* HfZr3S2Se4Te2 (space group Cm, #8): HSE06+D3(BJ) energy of mixing from Zr2SSe2Te and Hf2SSe2Te in the Pm structure 1.451 meV/atom